DFT results

Formula & Case & Functional & Remark & Isotropic ¹¹⁵In hyperfine coupling [MHz] & Principal ¹¹⁵In hyperfine value (smallest in size) [MHz] & Principal ¹¹⁵In hyperfine value (middle in size) [MHz] & Principal ¹¹⁵In hyperfine value (largest in size) [MHz] \\
\hline
amorphous InGaZnO4 (cooled at 270 K/ps) & In atom (neighbours O at 2.06, 2.07, 2.09, 2.18 and 2.46 Å; nearest metal In at 3.15 Å; 2.09 Å from the defect) at an O vacancy (charge +1; the missing O was bonded to 2 In and 1 Ga; nearest metals In at 2.0 Å, In at 2.1 Å, Ga at 2.3 Å, Ga at 3.5 Å and In at 3.8 Å) & LAK on r2SCAN geometries & not checked against measurements; a learned potential made the glass; the isotropic part lacks core polarization; this form is never the stable one in HSE06 & 170 & 160 & 161 & 189 \\